First-principles data

PBEsol ΔSCF on r2SCAN+rVV10 geometries gives an O atom (in C2H6AlO3; bonded to O and C; accepting an H bond from O) of the adsorbed product of the step O-AlMe2* + O3 → O-AlMe(CH2-OOOH)* (earlier: AlMe3 monomer binds at O-H and loses Me as CH4) on α-cristobalite SiO2(101) with 4.9 single silanols per nm² (coverage 0.61 per nm²) (remark: not checked against measurements; the product may have lower forms) an O 1s binding energy minus that of O bonded to O in gaseous O3 of -2.54 eV.

HSE06 on r2SCAN geometries predicts that substitutional Si on the Ga site at a pure-screw threading dislocation (b = c) in GaN (gallium(III) nitride) in #186 (Burgers vector [0001], line along [0001], lowest core structure found, one defect per 10.4 Å of line) (remark: the same calculation in r2SCAN missed its lab check in Si) has a binding energy to the dislocation (positive = attractive) at a Fermi level 1.36 eV above the VBM of 0.48 eV and a binding energy to the dislocation (positive = attractive) at a Fermi level 3.07 eV above the VBM of 1.35 eV.

PBEsol on rescaled r2SCAN geometries gives one oxygen atom introduced into the amorphous W4N structure (mean over cells, without zero-point energy) (remark: not checked against measurements; for H in metallic glasses such barriers are mostly above the measured ones; a learned potential made the glass) a permeability activation energy EΦ per atom referenced to ³O2(g) of -0.69 eV.

RPBE//rev-vdW-DF2 predicts that CHC adsorbed on Ni(111) (remark: the same calculation in rev-vdW-DF2 missed its lab check) has a reaction energy of formation from gaseous CH4 and gaseous H2 of 3.31 eV.

rev-vdW-DF2 predicts that the reaction Nb(N(CH3)2)2* → Nb(N(CH3)2)* + N(CH3)2* on Si-terminated NbSi2(10-12) (remark: this method missed its lab check) has an Ea from the adsorbed reactant of 0.57 eV.

HSE06//r2SCAN+rVV10 predicts that the removal of one surface atom as SiHCl2(g) on 4H-SiC(0001), with one H on each top Si atom, after adsorbing 6.1 HCl per nm² (0.98 nm² cell) (remark: not checked against measurements; a rebuilt layer, which a real surface needn't reach; an upper bound; on the hexagonally stacked one of this polytype's two terraces) has a minimum removal energy over the sites sampled, any ligands coming from the surface of 2.05 eV.

harmonic transition-state theory on r2SCAN+rVV10//rev-vdW-DF2 gives the reaction RuO3* → RuO2* + O* on Ru(0001) precovered with 9.8 O per nm² (1.02 nm² cell) (remark: the same calculation in rev-vdW-DF2 missed its lab check on clean surfaces' barriers; any barrier to entering the layer is left out) a decadic logarithm of the reactive sticking coefficient at 300 °C in the absence of blocking by the layer of 0.0.

RPBE on rescaled r2SCAN geometries gives an extra H atom in amorphous TiN (mean over cells, most stable site half filled in equilibrium with ideal H2 gas) (remark: not checked against measurements; a learned potential made the glass) a log10 of the gas pressure in bar at 25 °C of -7.1, a log10 of the gas pressure in bar at 100 °C of -4.3 and a log10 of the gas pressure in bar at 400 °C of 0.8.

transition-state theory on ωB97M-V//PBE0-D3(BJ) predicts that the gas-phase reaction Sn(OiPr)2 → Sn(OH)(OiPr) + propene (remark: not checked against measurements) has a log10[k∞(200 °C)/s⁻¹] of -14.5, a log10[k∞(300 °C)/s⁻¹] of -9.5 and a log10[k∞(400 °C)/s⁻¹] of -5.9.

DFT (PBEsol) gives Y3WB7 in #63 (r2SCAN structure, axes a < c < b) a ballistic-limit conductance per cross-sectional area, current crossing the (001) plane of 0.102 ×10¹⁵ S/m², a ballistic-limit conductance per cross-sectional area, current crossing the (100) plane of 0.125 ×10¹⁵ S/m², a ballistic-limit conductance per cross-sectional area, current crossing the (010) plane of 0.100 ×10¹⁵ S/m², a ballistic-limit conductance per cross-sectional area, current crossing the (110) plane of 0.125 ×10¹⁵ S/m², a ballistic-limit conductance per cross-sectional area, current crossing the (101) plane of 0.125 ×10¹⁵ S/m² and a ballistic-limit conductance per cross-sectional area, current crossing the (011) plane of 0.103 ×10¹⁵ S/m².

transition-state theory on optB88-vdW//r2SCAN+rVV10 gives the reaction [C2H3O2]* + HfCp2Cl2 → Cl* + [C2H3O2]Hf(C5H5)2Cl* (HfCp2Cl2 = dichlorobis(cyclopentadienyl)hafnium) at a full inhibitor layer of acetic acid (bound by AcOH → C2H3O2* + ½ H2; 7.4 per nm²) on bare tungsten(110) (1.48 nm² cell, gas at 10 Pa) (remark: not checked against measurements; from a constrained structure, not a true saddle; the final products' energy is unknown; with estimated vibrations) a log₁₀ of the net reaction rate per surface site (s⁻¹) at 150 °C, side reactions ignored of -59.7, a log₁₀ of the net reaction rate per surface site (s⁻¹) at 250 °C, side reactions ignored of -48.6 and a log₁₀ of the net reaction rate per surface site (s⁻¹) at 350 °C, side reactions ignored of -41.1.

r2SCAN ΔSCF on HSE06 geometries predicts that a Si atom (bonded to 4 O at 1.58 to 1.68 Å; 0.1 Å into the amorphous La2O3 from the interface) in a stack of amorphous La2O3 on amorphous SiO2 (remark: atoms' shifts narrowly missed their lab check; one small model of the interface; the frozen core made Si's shifts 12% too large in test molecules; includes this model's interface dipole) has a Si 2p BE shift (reference: mean peak position inside the amorphous SiO2 film) of -2.30 eV.

r2SCAN meta-GGA predicts that S segregated at the fcc Rh Σ5 (310)[001] symmetric tilt GB (interstitial, 1.09 solute atoms per nm²) has a d_min(S-Rh) of 2.25 Å, a sulfur solute charge by Bader partitioning of -0.35 e and a Δδn (normal expansion, relative to clean GB) of 0.11 Å.

r2SCAN meta-GGA predicts that oxygen vacancy near the interface of silicon (001) with Al2O3 (0.2 Å into the amorphous Al2O3 from interface 1, the upper (001) face of Si against Al2O3, total charge +1, reaction: H in the O vacancy → the vacancy + H on a nearby anion) (remark: one path at one site in one model; not checked against measurements) has an EFS − EIS of 0.15 eV.

B2GP-PLYP-D3(BJ)//ωB97X-D3(BJ) gives the gas-phase dissociative ionization e⁻ + GaH2(OSiMe3) → GaH(OSiMe3)⁺ (rearranged) + H + 2 e⁻ (remark: not checked against measurements) a thermodynamic threshold (T = 0 K) of 10.07 eV.

r2SCAN meta-GGA gives an O atom (bonded to 1 In and 3 Zn; 3.36 Å from the defect) at an O vacancy (charge 0; the missing O was bonded to 1 Ga and 3 Zn; nearest metals Ga at 1.6 Å, Zn at 1.8 Å, Zn at 1.8 Å, Zn at 3.1 Å and Ga at 3.4 Å) in amorphous InGaZnO4 (cooled at 3 K/ps) (remark: not checked against measurements; a learned potential made the glass; with the core hole its sign may differ) an initial-state O 1s binding energy relative to the average for oxygen in the defect-free film of 0.05 eV and an initial-state chemical shift of the O 1s XPS binding energy from the same atom's defect-free value of -0.28 eV.